Calculated properties

[DFT-r2SCAN] YVO4 (yttrium vanadate) (P4/nbm): electron effective mass = 1.50 electron masses
[DFT-r2SCAN] NaSn(BF4)F2 (P1): electron effective mass = 1.20 electron masses
[r2SCAN+rVV10] RbLiNd2Se4 (rubidium lithium neodymium selenide) (Cmcm): electron effective mass = 0.53 electron masses
[r2SCAN+rVV10] NaSr2InBr6 (R3): electron effective mass = 1.00 electron masses
[DFT-r2SCAN] cubic potassium antimony hexafluoride: electron effective mass = 0.93 electron masses
[DFT-r2SCAN] Y2W2O9 (yttrium tungsten oxide) (P-1): electron effective mass = 5.00 electron masses
[r2SCAN+rVV10] RbLaSe4 (rubidium lanthanum selenide) (P4/nbm): electron effective mass = 0.54 electron masses
[r2SCAN+rVV10] AgTlAt2 (I4/mcm): electron effective mass = 0.37 electron masses
[DFT-r2SCAN] KMg(SO4)2 (P-1): electron effective mass = 2.10 electron masses
[r2SCAN+U] layered lithium cobalt dioxide: electron effective mass = 1.80 electron masses
[r2SCAN+rVV10] MgInAlSe4 (magnesium indium aluminum selenide) (I-4): electron effective mass = 0.25 electron masses
[DFT-r2SCAN] Ba2PuPoO6 (C2/m): electron effective mass = 3.10 electron masses
[r2SCAN+rVV10] NH3 (azane) (P213): electron effective mass = 0.51 electron masses
[r2SCAN+rVV10] SrCdGeSe4 (Ama2): electron effective mass = 0.47 electron masses
[r2SCAN+rVV10] CsRb2Sb2Br9 (P-3m1): electron effective mass = 0.42 electron masses
[r2SCAN+rVV10] C10H12BN3O2 (Pc): electron effective mass = 3.80 electron masses